According to HSE06, the (11-20) surface of Mg2Y3In in P-3m1 (10.6 Å film) has a density of states within about 0.2 eV of the Fermi level of 0.878 states/eV per atom.
At the r2SCAN+D3(BJ) level, Mg4NbRh5 in P4/mmm shows a density of states within about 0.2 eV of the Fermi level of 0.451 states/eV per atom.
At the r²SCAN level, the (111) surface of Mg6Ga2N in Fm-3m (9.9 Å film) shows a density of states within about 0.2 eV of the Fermi level of 0.459 states/eV per atom.
According to HSE06, the (10-11) surface of Sc4HfN4 in R-3m (5.5 Å film) has a density of states within about 0.2 eV of the Fermi level of 0.490 states/eV per atom.
At the HSE06 level, the Pt4NiAg (110) surface in P4/mmm (5.8 Å slab) shows a density of states within about 0.2 eV of the Fermi level of 0.520 states/eV per atom, a spin polarisation near the Fermi level of -13.31 % and a largest spin moment on one atom of 1.441 μB.
At the r²SCAN level, the (100) surface of MgZn2Al2 in I4/mmm (11.6 Å film) (remark: doubtful) shows a density of states within about 0.2 eV of the Fermi level of 0.365 states/eV per atom.
At the BEEF-vdW level, the (10-10) surface of FeB4 in P63/mmc (9.9 Å film) shows a density of states within about 0.2 eV of the Fermi level of 0.350 states/eV per atom, a spin polarisation near the Fermi level of -7.60 % and a largest spin moment on one atom of 1.514 μB.
At the rev-vdW-DF2 level, a sheet of PtTa2S2Se4 in C2/m (2 layers) shows a density of states within about 0.2 eV of the Fermi level of 0.167 states/eV per atom.
At the HSE06 level, Ti3Ni3Ge2Si in P-62m shows a density of states within about 0.2 eV of the Fermi level of 0.382 states/eV per atom.
At the vdW-DF-cx level, TiHg in P4/mmm shows a density of states within about 0.2 eV of the Fermi level of 1.076 states/eV per atom, a mean Fermi velocity of 3.388 10⁵ m/s, a spin polarisation near the Fermi level of -18.89 % and a largest spin moment on one atom of 0.694 μB.
According to r²SCAN, the HfPtNiIn (110) surface in F-43m (9.0 Å slab) has a density of states within about 0.2 eV of the Fermi level of 0.623 states/eV per atom.
At the PBEsol level, Y2Pt6P in R-3m shows a density of states within about 0.2 eV of the Fermi level of 0.319 states/eV per atom.
At the r2SCAN+rVV10 level, the Rh3Co4 (11-20) surface in R-3m (5.2 Å slab) shows a density of states within about 0.2 eV of the Fermi level of 0.779 states/eV per atom, a spin polarisation near the Fermi level of -61.01 % and a largest spin moment on one atom of 2.216 μB.
According to PBEsol, the (110) surface of Co2ZnGe in P4/mmm (10.0 Å film) has a density of states within about 0.2 eV of the Fermi level of 0.744 states/eV per atom.
According to r²SCAN, the PtSn2 (010) surface in P2_1/c (13.1 Å slab) has a density of states within about 0.2 eV of the Fermi level of 0.391 states/eV per atom.
According to r2SCAN+rVV10, the Fe2Co3Ga (10-10) surface in P-3m1 (10.3 Å slab) has a density of states within about 0.2 eV of the Fermi level of 0.359 states/eV per atom, a spin polarisation near the Fermi level of 2.72 % and a largest spin moment on one atom of 3.199 μB.